Simulation summary

Q: What does r2SCAN ΔSCF on HSE06 geometries give for a Si atom (bonded to 4 O at 1.60 to 1.64 Å; 2.8 Å from the defect's centre; 3.6 Å into the amorphous SiO2 from the interface) at an O vacancy (charge 0; 2.9 Å into the amorphous SiO2 from the interface) in a stack of bilayer model 2 of a-SiO₂ on top of a-InGaZnO₄ (remark: atoms' shifts narrowly missed their lab check; one small model of the interface; includes a wider rearrangement of the stack; atoms move off their sites; the carrier is trapped on other atoms nearby; the frozen core made Si's shifts 12% too large in test molecules)?
A: The core-level Si 2p binding-energy shift (relative to the same atom without the defect) is -0.12 eV.

Q: What does binary-encounter-Bethe (BEB) theory on G0W0 levels//ωB97X-D3(BJ) give for gaseous InFBr (name: bromofluoroindium) (remark: not checked against measurements)?
A: The electron energy at the peak of the ionization cross section is 78 eV.

Task: estimate the r2SCAN with HSE06 band edges result for the point defect Bi_Sr in cubic SrTiO₃ (with the pure elements as reservoirs) (remark: not checked against measurements).
Answer: formation energy with Fermi level in mid gap 4.35 eV and most stable charge with Fermi level in mid gap 1 e

Q: What does DD-r2SCAN give for the V_O–Hf_Ga center in beta-Ga₂O₃ (space group C2/m, monoclinic) (on the Ga site with 6 O neighbours at a mean 2.00 Å and the O site with 4 Ga neighbours at a mean 2.01 Å, net spin 1 μB at charge +2 and 0 μB at charge +1, in a metastable form at charge +2 and +1) (remark: one charge is never the lowest (negative U); the pair isn't bound at some charges)?
A: The transition level above valence band (+2/+1) is 3.08 eV and the transition level below conduction band (+2/+1) is 2.46 eV.

Q: What does TASK give for an O vacancy next to 2 substitutional N on 2 neighboring O sites, near the interface of amorphous HfO₂ on amorphous In₂O₃ (2.4 Å into the amorphous In2O3 from interface 1) (remark: one site in one model; one charge is only metastable; the defect moves or rebonds away from this site; a nearby site is lower; a lower state of another sort isn't counted; an unsure charge correction; the same calculation in HSE06 missed its lab check)?
A: The transition level above valence band of amorphous In2O3 (+5/+4) is 3.81 eV.

Task: estimate the ωB97X-D3(BJ) result for the transition state of the gas-phase reaction Ru(C2H5)Cp(CO)2 + Si(OH)2(OSiH3)2 → Ru(OSi(OH)(OSiH3)2)Cp(CO)2 + C2H6 (singlet path, step 1 of 2; second reactant: a molecular model of a geminal silanol; surface modeled: silica).
Answer: Ru-C distance (bond that the reaction breaks) 2.37 Å, Ru-C Mayer bond order (bond that the reaction breaks) 0.51, H-O distance (bond that the reaction breaks) 1.51 Å, H-O Mayer bond order (bond that the reaction breaks) 0.19, Ru-O distance (bond that the reaction forms) 3.01 Å and Ru-O Mayer bond order (bond that the reaction forms) 0.03

Q: What does PBEsol ΔSCF on r2SCAN+rVV10 geometries give for a surface Ga atom (bonded to 3 As, and to N of the adsorbate; 0.5 Å below the adsorbate-free surface's top heavy atom) beside intact adsorbed pyridine on clean In₀.₅Ga₀.₅As(110) surface (coverage 0.69 per nm²) (remark: its lab check passed, but had no case like this; the alloy is an ordered stand-in; its calibration, in a metal, may not carry over)?
A: The core-level Ga 2p3/2 binding energy (from the vacuum level of the adsorbate-free surface, calibrated to one measured line) is 1121.66 eV.

Task: estimate the ωB97X-D3(BJ) result for the product complex of the gas-phase ligand exchange Ti(N(CH3)2)2Cl2 + Si2H6 → TiH(N(CH3)2)Cl2 + CH3N(CH3)SiH2SiH3 (singlet).
Answer: Si-N distance (bond that the reaction forms) 1.79 Å and Si-N Mayer bond order (bond that the reaction forms) 0.88

Q: What does HSE06 ΔSCF on r2SCAN+rVV10 geometries give for a C atom (in C6H10; bonded to 2 H and 2 C; one of 2 alike) of reacted 3-hexyne (turned into C7H13 (with CH3 from the slab, on Si)) on TMS-silylated amorphous SiO₂ with 2.1 O-SiMe3 and 2.1 OH per nm² (coverage 0.69 per nm²) (remark: its lab check passed, but had no case like this; one small patch, and a learned potential made the glass; the surface is metastable, as it has a lower form; other products may be lower)?
A: The core-level C 1s binding energy (from the vacuum level of the adsorbate-free surface, calibrated to one measured line) is 289.60 eV.

Task: estimate the r2SCAN result for Si- and Ce-codoped o-ZrO₂ (Pca2₁), Si at 3.12% and Ce at 3.12% of the cation sublattice (stress-free, one quasi-random Zr30SiCeO64 cell, lowest unconstrained path found for polarization reversal in 32 formula units) (remark: not checked against measurements; the path passes a structure below both polar states; its saddle is one of uniform reversal).
Answer: switching barrier 1.3 meV per formula unit

Q: What does LAK on r2SCAN geometries give for a Ga atom (bonded to 5 O at 1.90 to 2.04 Å) in amorphous In-Ga-Zn oxide (In:Ga:Zn = 2:1:2) (defect-free, quenched sample 7) (remark: such values missed their lab check; a learned potential made the glass)?
A: The quadrupole coupling C_Q of ⁷¹Ga is 16.7 MHz.

Q: What does rev-vdW-DF2 give for an ordered monolayer of the carboxylic acid C7H5F9O2 (R-COOH → RCOO* + ½ H2, R = 1H,1H,2H,2H-perfluorohexyl) on clean Co(0001) (2.72 molecules per nm², 1 per cell) (remark: this kind of calculation missed its lab check)?
A: The monolayer thickness (from the uncoated surface's top atom to the molecules', not counting H) is 9.0 Å.